Calculated properties

Ta replacing Hf in PdZrHfMg [P4mm, No. 99] (1 out of 8) was studied in BEEF-vdW, where its density of states within about 0.4 eV of the Fermi level equals 0.624 states/eV per atom. Within DFT-r2SCAN, VZr5HfSb2 [Amm2, No. 38] is found to have a longitudinal speed of sound in a polycrystal of 4.620 km/s, a transverse speed of sound in a polycrystal of 2.330 km/s and an elastic Debye temperature of 278.7 K. Within vdW-DF3-opt2, a neutral Li interstitial in BaSrGa4O8 [P-31m] (42-atom cell) is found to have a computed widest gap near the Fermi level of 2.766 eV and a computed gap between filled and empty levels of 0.000 eV. Within rev-vdW-DF2, InRh2V2 [I4/mmm, No. 139] (remark: doubtful: the average over energy may be far from the value at the Fermi level itself, and can even change the other way) is found to have a density of states within about 0.4 eV of the Fermi level of 0.844 states/eV per atom. Within DFT-r2SCAN, Be replacing Sn in kesterite SnZnCu2S4 (1 out of 4) is found to have a lattice constant a of 5.349 Å, a lattice constant c of 10.70 Å, a mean distance from the doped site to its 4 nearest neighbours of 2.145 Å and a change in volume per atom of -3.494 %. A neutral O vacancy in Sc3ZrO [Pm-3m] (35-atom cell) was studied in DFT-HSE06, where its density of states within about 0.4 eV of the Fermi level equals 1.015 states/eV per atom. the AgCs2Cl(001) surface [Cmcm, No. 63] (4.9 Å thick film) was studied in AM05 (remark: doubtful: it includes the strain energy of another functional's geometry), where its surface energy equals 0.22 J/m2. Within DFT-PBEsol, Ni5PdFe6 [Cmmm, No. 65] is found to have a longitudinal speed of sound in a polycrystal of 6.140 km/s, a transverse speed of sound in a polycrystal of 3.314 km/s and an elastic Debye temperature of 492.2 K. The (110) surface of Mg4In3Ga [P4/mmm] (11.3 Å film) was studied in r2SCAN+rVV10, where its computed band gap equals 0.00 eV. Within DFT-HSE06, Ca4Cu3NiSi8 [C2/m] is found to have a volume of 18.2 Å³/atom. Within revTPSS, YSrSb [I4/mmm, No. 139] is found to have a density of states within about 0.4 eV of the Fermi level of 1.030 states/eV per atom. Hf substituting for Ta (next to 2 Nb, 2 Ta and 4 W) in Ta2NbW5 [P2/m] (25% Hf) was studied in v2-sregTM, where its density of states within about 0.4 eV of the Fermi level equals 0.671 states/eV per atom. BaGeAs [P-6m2, No. 187] was studied in DFT-PBEsol, where its computed band gap equals 0.00 eV. Zn substituting for In in Ti2In [I4/mmm] (1 in 9) was studied in DFT-PBEsol, where its density of states within about 0.4 eV of the Fermi level equals 0.939 states/eV per atom. Zr4IrPt [P4/mcc] was studied in r2SCAN+SOC, where its density of states within about 0.4 eV of the Fermi level equals 1.109 states/eV per atom. B replacing S (site 3 of 3) in Pt2S3 [C2/m, No. 12] (1 out of 18) was studied in GAM (remark: doubtful: it includes the strain energy of another functional's geometry), where its substitution energy equals 0.11 eV.